Computed values

HSE06 run on YIrZn (#157), neutral antisite yttrium on the iridium sublattice (next to 3 Y and 6 Zn), 27-atom cell, from the pure elements (remark: doubtful: it includes the strain energy of another functional's geometry) finished: formation energy = 3.6 eV
PBE0 run on K2NaLiAg4I8 (#16) finished: computed band gap = 3.4 eV
r2SCAN+D3(BJ) run on Hf3S5Te (#157), neutral hafnium-site vacancy, 54-atom cell (remark: doubtful: the cell, or its vacuum, may be too small for this result) finished: mean outward shift of the defect site's first shell of neighbours = 0.160 Å, largest shift of a host atom = 0.935 Å
HSE06 run on TaTi2Cr3P3 (#38) finished: formation energy = -0.7 eV per atom
HSE06 run on BeZnTe2 (Pna21), (010) surface, 8.2 Å film finished: mean distance to the nearest neighbour = 2.443 Å, distance between the film's outermost nuclei = 6.770 Å, shortest distance between two atoms = 2.350 Å
PBEsol run on CrBO4 (#82) finished: lattice constant a = 4.558 Å, lattice constant c = 7.276 Å
r2SCAN+SOC run on Zr2Ti2PdAu (I-4m2) finished: formation energy = -0.4 eV per atom
MS-B86bl run on Y2ScAu (#44), (0 1 0) facet, 12.7 Å film (remark: doubtful: it includes the strain energy of another functional's geometry) finished: surface energy = 1.0 J/m²